DFT results

## Sn_Ga with added H near the a-Al<sub>2</sub>O<sub>3</sub>/a-InGaZnO<sub>4</sub> interface, a-InGaZnO<sub>4</sub> side of interface 2, d = 2.5 Å
r2SCAN results
remark: one site in one model; includes a wider rearrangement of the stack; not checked against measurements
H binding energy relative to interstitial H 4.7 Å into a-InGaZnO<sub>4</sub>, positive if bound, E<sub>F</sub> at the VBM of a-InGaZnO<sub>4</sub>: -0.59 eV
H dissociation energy to interstitial H 4.7 Å into a-InGaZnO<sub>4</sub>, E<sub>F</sub> at mid-gap of a-InGaZnO<sub>4</sub>: -0.59 eV
H binding energy relative to interstitial H 4.7 Å into a-InGaZnO<sub>4</sub>, positive if bound, E<sub>F</sub> at the CBM of a-InGaZnO<sub>4</sub>: -0.59 eV